When MoAlB MAB phase [Cmcm] is calculated with r2SCAN, the energy released upon reaction with solid Fe is 0.11 eV/atom and the weight gain in the first step of iron uptake is 146.1 %.

We ran HSE06 on Cs2 Hg1 Po4 Sn1 [P4/nbm] and found that its theoretical E<sub>g</sub> (direct) is 0.92 eV.

When K1 S3 Tl5 [P31m] is calculated with r2SCAN+rVV10, the density ρ is 7.05 g/cm3, the ΔE vs. competing phases is 11 meV atom⁻¹ and the cohesive energy of the solid is 3.00 eV/atom.

We ran PBE on Os1 Pd2 Ti4 W1 [P4/mmm] and found that its E<sub>form</sub> is -0.48 eV/atom.

We ran r2SCAN on Sc3NiCuSi [Cmc21] and found that its density ρ is 4.54 g/cm3, its ΔE vs. competing phases is 54 meV atom⁻¹, its cohesive energy of the solid is 4.74 eV/atom and its N(E<sub>F</sub>) is 0.51 per eV per atom.

When O8 Sc1 Se2 Tl1 [P-3m1] is calculated with r2SCAN, the theoretical E<sub>g</sub> (direct) is 4.51 eV.

When Co3 Hf3 Sb1 Te3 [R3m] is calculated with r2SCAN+rVV10, the E<sub>form</sub> is -0.56 eV/atom.

When Cl1 Li7 N2 [C2/c] is calculated with HSE06, the theoretical E<sub>g</sub> (direct) is 2.31 eV.

When F12 V5 [P2] is calculated with r2SCAN+rVV10, the mean atomic volume is 11.8 Å^3/atom.

When KBaMn4P4 [P4/mmm] (double counting: fixed, kelvin: 600) is calculated with PBEsol+DMFT at 600 K with a fixed double counting, the DMFT magnetic-ion character of the band-edge states (lesser of the two edge values, 0 if there is no gap or a broad band defines it) is 0.0 %.

We ran r2SCAN+U on Ca4 Co1 O5 [R-3m] (remark: the magnetic order is undecided) and found that its net magnetic moment μ is 0.30 μ_B/atom.

We ran r2SCAN on Cu1 Li1 O2 [C2/m] and found that its net magnetic moment μ is 0.00 μ_B/atom.